Computed values

According to r2SCAN meta-GGA, tetragonal PrIr4B4 (No. 86) has a mean Bader atomic volume of praseodymium of 18.3 Å³, a mean Bader atomic volume of iridium of 17.5 Å³ and a mean Bader atomic volume of boron of 7.2 Å³.
At the r2SCAN+rVV10 level, monoclinic C8H9N3 (No. 14) shows a mean Bader atomic volume of carbon of 9.6 Å³, a mean Bader atomic volume of hydrogen of 6.0 Å³ and a mean Bader atomic volume of nitrogen of 14.9 Å³.
According to r2SCAN meta-GGA, monoclinic BaCa4Au2 (No. 11) has a mean Bader atomic volume of barium of 36.6 Å³, a mean Bader atomic volume of calcium of 22.0 Å³ and a mean Bader atomic volume of gold of 56.3 Å³.
At the r2SCAN+rVV10 level, monoclinic Y3ScSb4 (No. 13) shows a mean Bader atomic volume of yttrium of 16.7 Å³, a mean Bader atomic volume of scandium of 12.7 Å³ and a mean Bader atomic volume of antimony of 41.3 Å³.
At the r2SCAN meta-GGA level, ScZr4As5 (Immm) shows a mean Bader atomic volume of scandium of 11.0 Å³, a mean Bader atomic volume of zirconium of 14.5 Å³ and a mean Bader atomic volume of arsenic of 26.9 Å³.
At the r2SCAN meta-GGA level, Y3TaPt12 (P4/mmm) shows a mean Bader atomic volume of yttrium of 12.2 Å³, a mean Bader atomic volume of tantalum of 11.7 Å³ and a mean Bader atomic volume of platinum of 18.4 Å³.
According to r2SCAN meta-GGA, Ta4NbRu3 (P4/mmm) has a mean Bader atomic volume of tantalum of 14.3 Å³, a mean Bader atomic volume of niobium of 15.3 Å³ and a mean Bader atomic volume of ruthenium of 18.8 Å³.
At the r2SCAN meta-GGA level, tetragonal La2Ir4AlSi3 (No. 115) shows a mean Bader atomic volume of lanthanum of 19.4 Å³, a mean Bader atomic volume of iridium of 24.2 Å³, a mean Bader atomic volume of aluminum of 6.3 Å³ and a mean Bader atomic volume of silicon of 12.0 Å³.